Computed values

Q: What does rev-vdW-DF2//r2SCAN+rVV10 give for the reaction Cl* + H* → HCl(g) (recombinative desorption) at neighbouring atoms of two dimers in one row (Si-Cl and Si-H) on otherwise bare Si(001)-(2×1) with one As atom immediately beneath the site (cell cross-section 2.36 nm² parallel to the surface) (remark: r2SCAN+rVV10 missed its lab check on barriers; no saddle was found)?
A: The activation barrier is 2.61 eV.

Task: estimate the PBE0-D3(BJ)//ωB97X-D3(BJ) result for gaseous GaF2Br (name: bromodifluorogallium) (remark: not checked against measurements).
Answer: adiabatic ionization energy 11.33 eV, vertical electron affinity 0.74 eV, adiabatic electron affinity 1.93 eV and anion vertical detachment energy 3.21 eV

Q: What does PBEsol on HSE06 geometries give for a nearest-neighbor Al_Si–O_i pair in beta-silicon nitride (charge 0, spin 1/2, about C1 symmetry, nucleus: Al with 4 N at 1.80 to 1.99 Å and 1 O at 1.99 Å, part of the defect, 1.99 Å from the atom with the most spin) (remark: the isotropic part lacks core polarization)?
A: The isotropic ²⁷Al hyperfine coupling a is -12.6 MHz and the axial ²⁷Al hyperfine coupling b (A∥ = a + 2b) is 0.61 MHz.

Task: estimate the hybrid DFT (HSE06) result for a nearest-neighbor Mg_Ti–V_O pair in anatase titanium dioxide (I41/amd, tetragonal) (most favourable atomic arrangement for each defect charge) (remark: not checked against measurements).
Answer: change in formation energy at a hydrostatic volume change of -1.5% (charge 0) 86 meV, change in formation energy at a hydrostatic volume change of +1.5% (charge 0) -102 meV, change in formation energy at -2% biaxial strain in the (001) plane (charge 0) 52 meV, change in formation energy at +2% biaxial strain in the (001) plane (charge 0) -180 meV, change in formation energy at -1% strain under uniaxial stress along [100] in the most favourable orientation (charge 0) -17 meV and change in formation energy at +1% strain under uniaxial stress along [100] in the most favourable orientation (charge 0) -70 meV

Q: What does r2SCAN ΔSCF on r2SCAN+rVV10 geometries give for a surface Zn atom (bonded to 4 O; 1.6 Å below the adsorbate-free surface's top heavy atom) beside reacted Ta(NMe2)5 (split into C8H24N4Ta (on Ga and O) and C2H6N (on Ga)) on bare amorphous InGaZnO4 substrate (0.86 nm⁻² coverage) (remark: its lab check passed, but had no case like this; one small patch, and a learned potential made the glass; other products may be lower)?
A: The core-level Zn 2p3/2 binding-energy shift (relative to the substrate's own line) is -0.12 eV, the initial-state part of the Zn 2p3/2 shift (relative to the substrate's own line) is -0.09 eV and the final-state (screening) part of the Zn 2p3/2 shift (relative to the substrate's own line) is -0.03 eV.

Q: What does r2SCAN+rVV10+SOC give for Hf on W's site in free-standing monolayer 2H-WSe2 (remark: such values missed their lab check)?
A: The transition level above valence band (0/-1) is 0.45 eV, the transition level below conduction band (0/-1) is 0.96 eV, the transition level relative to the vacuum level (0/-1) is -4.64 eV, the transition level above valence band (-1/-2) is 1.25 eV, the transition level below conduction band (-1/-2) is 0.16 eV and the transition level relative to the vacuum level (-1/-2) is -3.84 eV.

Task: estimate the DFT (LDA) result for rutile-structured TiO2 with 2 lanthanum substituted for titanium and 1 missing oxygen atom per 8 formula units (most stable arrangement found, (110)-oriented film, 0% in-plane biaxial strain, P1 symmetry, axes of the ideal rutile cell, a ≤ b, monodomain, clamped-cell response at 0 K) (remark: the same calculation in r2SCAN+rVV10 missed its lab check; the rutile cell is partly reconstructed; for one orientation of the dopants; undoped rutile TiO2 comes out much too soft).
Answer: permittivity between fields of ±1 MV/cm (normal to the film) 13.4, polarization induced by 1 MV/cm (normal to the film) 1.10 μC/cm² and energy density stored at 1 MV/cm (normal to the film) 0.55 J/cm³

Q: What does optB88-vdW//rev-vdW-DF2 give for CH3CO* → CH3C* + O* over Rh(111) with a CH3C precoverage of 6.0 per nm² (1.01 nm² of surface per periodic cell) (remark: not checked against measurements)?
A: The reaction energy (each species adsorbed separately) is 0.10 eV.

Q: What does B2GP-PLYP-D3(BJ)//ωB97X-D3(BJ) give for the gas-phase dissociative ionization e⁻ + GeEtCl2 → GeCl2 + C2H5⁺ + 2 e⁻ (remark: not checked against measurements)?
A: The thermochemical threshold energy at 0 K is 9.26 eV.

Q: What does RPBE//r2SCAN+rVV10 give for the etch step (*Ge)GeCl3 → *GeCl + GeCl2(g) (GeCl2 leaving; once the site has reacted with 2 HCl) on Ge(111) capped by a monolayer of Cl, one on each topmost Ge (simulation cell with a 1.25 nm² cross-section parallel to the surface) (remark: r2SCAN+rVV10 missed its lab check on desorption; includes the strain of a crowded layer)?
A: The reaction energy (to the separated products) is -1.59 eV and the desorption energy of the gaseous product is -0.17 eV.

Q: What does PBE0-D3(BJ)//ωB97X-D3(BJ) give for the gas-phase dissociative electron attachment e⁻ + GeMe2(OMe)2 → GeMe2(OMe)⁻ + OCH3 (remark: not checked against measurements)?
A: The thermochemical threshold energy at 0 K is 2.38 eV.

Task: estimate the scalar-relativistic MP2 result for the Sr + W system (two neutral atoms in free space) (lowest electronic state found, unrestricted calculation) (remark: less sure, as one determinant describes the pair poorly; unlike r2SCAN's).
Answer: net number of unpaired spins (2.2 Å apart) 2

Q: What does PBEsol on rescaled r2SCAN geometries give for a suspended (100)-oriented film, 0.45 nm in thickness, of cubic rhodium aluminide (Pm-3m, cubic) (3 atomic planes, top and bottom surfaces terminated by aluminum) (remark: the relaxation wasn't fully converged; functionals differ widely on its moments)?
A: The density of states at the Fermi level is 1.16 states/(eV atom).

Q: What does LAK give for tetragonal CaRh2Si2 (I4/mmm, tetragonal) (r²SCAN geometry)?
A: The ballistic conductance per area (across the (001) plane) is 0.532 ×10¹⁵ S/m², the ballistic conductance per area (across the (100) plane) is 0.420 ×10¹⁵ S/m², the ballistic conductance per area (across the (110) plane) is 0.413 ×10¹⁵ S/m², the ballistic conductance per area (across the (101) plane) is 0.436 ×10¹⁵ S/m² and the ballistic conductance per area (across the (111) plane) is 0.420 ×10¹⁵ S/m².

Q: What does DFT (r2SCAN) give for an In atom (bonded to 6 O; 3.89 Å from the defect) at an O vacancy (charge 0; the missing O was bonded to 1 In and 3 Ga; nearest metals In at 1.5 Å, Ga at 1.6 Å, Ga at 2.7 Å, Ga at 2.7 Å and Ga at 3.1 Å) in indium gallium oxide (amorphous, 1 In per 1 Ga) (remark: not checked against measurements; a learned potential made the glass; includes a lasting rearrangement of the glass; with the core hole its sign may differ)?
A: The initial-state In 1s binding-energy shift (relative to its element's mean in the defect-free film) is 0.35 eV and the initial-state In 1s binding-energy shift (relative to the same atom without the defect) is 0.04 eV.

Task: estimate the HSE06-D3(BJ)//r2SCAN+rVV10 with a ωB97M-V cluster correction result for the etch step (*Si)SiF3 + F(g) → *Si• + SiF4(g) (F• breaking the last Si-Si back bond; once the site has reacted with 2 F2) on Si(111) capped by a monolayer of F, one on each topmost Si (simulation cell with a 1.15 nm² cross-section parallel to the surface) (remark: not checked against measurements; an adsorbed atom starts beneath the surface).
Answer: reaction energy (from the separated reactants to the separated products) -4.81 eV

Task: estimate the DD-PBE0 result for F on O's site in amorphous Ga2O3 (at an O site originally bonded to Ga at 1.81 Å, Ga at 1.87 Å, Ga at 1.92 Å, Fermi level at the conduction band minimum, against ½F2 and ½O2) (remark: a learned potential made the glass; not checked against measurements; one site in one model).
Answer: formation energy (charge +1) 1.04 eV

Task: estimate the r2SCAN+rVV10 result for polar Pca2₁ HfO2 containing Sr on 6.25% of cation sites together with compensating O-site vacancies on 3.12% of O sites (stress-free, one Hf30Sr2O62 SQS, homogeneous ferroelectric reversal, oxygen shifting across the cation planes via the Pbcm phase).
Answer: mean travel of the anions relative to the cations 0.674 Å and effective charge of an anion over its travel -2.03 e

Task: estimate the PBE0-D3(BJ)//ωB97X-D3(BJ) result for the gas-phase dissociative electron attachment e⁻ + HfCl3(NMe2) → HfCl2(NMe2)⁻ + Cl (remark: not checked against measurements).
Answer: thermochemical threshold energy at 0 K 4.52 eV

Task: estimate the r2SCAN+rVV10 result for HfO2:(Y,F) in the polar Pca2₁ phase, 6.25% cation-site Y and 3.12% anion-site F (zero external stress, single Hf30Y2O62F2 SQS cell, lowest-lying free (unconstrained) switching path found, 32-f.u. cell).
Answer: volume per cation site (at the transition state) 33.26 Å³ and calculated band gap (at the transition state) 5.02 eV

Task: estimate the r2SCAN ΔSCF on r2SCAN+rVV10 geometries result for a Ru atom (in C7H9Ru; bonded to 5 C, and to O and 4 Ru of the surface) of the adsorbed product of the step Ru(EtCp)2 → Ru(EtCp)* + EtCp* on 0.25 ML O(hcp)/Ru(0001)-(2×2) (0.99 nm⁻² coverage) (remark: its lab check passed, but had no case like this; the product may have lower forms; less sure for a transition metal in a compound).
Answer: core-level Ru 3d5/2 binding energy (from the Fermi level, calibrated to one measured line) 279.97 eV, core-level Ru 3d5/2 binding-energy shift (relative to the substrate's own line) -0.02 eV, initial-state part of the Ru 3d5/2 shift (relative to the substrate's own line) -0.25 eV and final-state (screening) part of the Ru 3d5/2 shift (relative to the substrate's own line) 0.23 eV

Task: estimate the r2SCAN+rVV10 result for polar orthorhombic ZrO2 containing Si on 6.25% of cation sites and uncompensated V_O on 1.56% of O sites (zero stress, single Zr30Si2O63 SQS, single domain, axis 1 ∥ long axis, axis 3 ∥ P (fluorite reference)) (remark: not checked against measurements).
Answer: piezoelectric constant e33 -1.59 C/m², piezoelectric constant e31 -1.35 C/m², piezoelectric constant e32 -1.35 C/m², piezoelectric constant e15 -0.18 C/m² and piezoelectric constant e24 0.79 C/m²

Q: What does DFT (r2SCAN) give for F trapped at a vacancy of Co in CoAl (Pm-3m) (F next to 1 Co and 4 Al) (remark: run without spin, though r2SCAN would give the crystal moments)?
A: The Bader charge of F is -1.01 e and the Bader volume of F is 9.6 Å³.

Q: What does PBEsol on rescaled r2SCAN geometries give for a free-standing 0.23 nm thick (111) film of TiAl (P4/mmm) (indices of the four-atom cell, 1 atomic layer)?
A: The density of states at the Fermi level is 1.36 states/(eV atom).

Q: What does r2SCAN+rVV10 give for SiF2 adsorbate on the (101) surface of α-cristobalite SiO2 with a single silanol coverage of 4.9 per nm² (adsorbed as the whole molecule, 0.61 per square nanometre) (remark: at best metastable, as a reacted form is lower in r2SCAN+rVV10)?
A: The deformation energy of the surface is 0.21 eV, the deformation energy of the adsorbate is 0.07 eV, the interaction energy of the deformed adsorbate and surface is -1.08 eV, the nonlocal dispersion term of the adsorption energy is -0.14 eV, the zero-point energy change on adsorption is 0.04 eV and the highest harmonic wavenumber of the adsorbate is 762 cm-1.

Task: estimate the transition-state theory on HSE06-D3(BJ)//r2SCAN+rVV10 result for the reaction [C2H2N3]* + Hf(NMe2)4 → NMe2* + [C2H2N3]Hf(NMe2)3* (Hf(NMe2)4 = tetrakis(dimethylamido)hafnium) at a full inhibitor layer of 1,2,4-triazole (bound by triazole + OH* → C2H2N3* + H2O; 4.2 per nm²), less one molecule per cell, on amorphous HfO2 with 6.7×10¹⁴ OH/cm² (in-plane cell area 1.19 nm², pressure of the gas 10 Pa) (remark: not checked against measurements; from a constrained structure, not a true saddle; one patch of a glass that a learned potential made; the product can fall back, so it assumes a further step that takes 1 s; with estimated vibrations).
Answer: log10 of the net rate per site in s⁻¹, ignoring competing reactions (150 °C) -10.6, log10 of the net rate per site in s⁻¹, ignoring competing reactions (250 °C) -12.5 and log10 of the net rate per site in s⁻¹, ignoring competing reactions (350 °C) -13.8

Q: What does hybrid DFT (HSE06) give for host Zn-O bond close to the interface of an amorphous SiO2 film on amorphous InGaZnO4 (0.6 Å into the amorphous SiO2 from interface 1, total charge 0, reaction: Zn-O + H2 → Zn-H + H-O) (remark: one path at one site in one model; the bonds that change differ from those named; not checked against measurements)?
A: The forward barrier is 2.44 eV, the reverse barrier is 0.38 eV and the reaction energy (final less initial state) is 2.06 eV.

Task: estimate the rev-vdW-DF2 result for substitutional As at the Sc site 4.9 Å below the Al/Sc-terminated Al3Sc(111) surface (structural relaxation displaces arsenic from the site) (remark: this method missed its lab check on pure metals).
Answer: substitution energy (As taken from gaseous AsH3 minus 3/2 H2, Sc returned to solid Sc) 2.09 eV

Task: estimate the RPBE result for an O_3≡Si• defect near the interface of SiO2 on the polar faces of 4H-SiC (4.6 Å into the amorphous SiO2 from interface 1, the Si face, (0001), of 4H-SiC against SiO2, total charge 0, reaction: Si-F + H2O → Si-OH + HF) (remark: one path at one site in one model; not checked against measurements).
Answer: energy of the initial state relative to the neutral passivated site alone and H2O in the gas 0.39 eV and energy of the final state relative to the neutral passivated site alone and H2O in the gas 0.59 eV

Task: estimate the r2SCAN+rVV10 result for an unsupported MgO(100) film (NaCl structure, Fm-3m, 9 cation layers) (unpassivated) (remark: not checked against measurements).
Answer: spacing between cation layers 1 and 2 (counted from the surface, mean of both faces) 2.071 Å, spacing between cation layers 2 and 3 (counted from the surface, mean of both faces) 2.098 Å, spacing between cation layers 3 and 4 (counted from the surface, mean of both faces) 2.092 Å and spacing between cation layers 4 and 5 (counted from the surface, mean of both faces) 2.093 Å

Task: estimate the hybrid DFT (HSE06) result for a nearest-neighbor F_i–O_i pair in 4H-silicon carbide (P63mc, hexagonal) (4H polytype, charge 0, spin 1/2, about Cs symmetry, nucleus: F with 2 Si at 1.80 to 2.06 Å, part of the defect, 2.09 Å from the atom with the most spin) (remark: this charge is never the stable one; in a test radical the isotropic part was over 25% off the all-electron value).
Answer: principal ¹⁹F hyperfine value (smallest in size) 110 MHz, principal ¹⁹F hyperfine value (middle in size) 114 MHz, principal ¹⁹F hyperfine value (largest in size) 310 MHz and core-polarization part of the isotropic ¹⁹F hyperfine coupling -41.8 MHz

Task: estimate the rev-vdW-DF2//r2SCAN+rVV10 result for the ligand transfer F* + TiCl4 → Cl* + TiFCl3, which hands Cl to the added Hf atom (originally bonded to 6 F) on HfF4(100) with an extra HfF4 formula unit (simulation cell with a 1.52 nm² cross-section parallel to the surface) (remark: not checked against measurements).
Answer: adsorption energy before reaction (negative if bound) -0.72 eV, reaction energy (from the separated reactants to the separated products) 0.07 eV, reaction energy (from the separated reactants to the adsorbed products, before desorption) -0.70 eV and desorption energy of the gaseous product 0.78 eV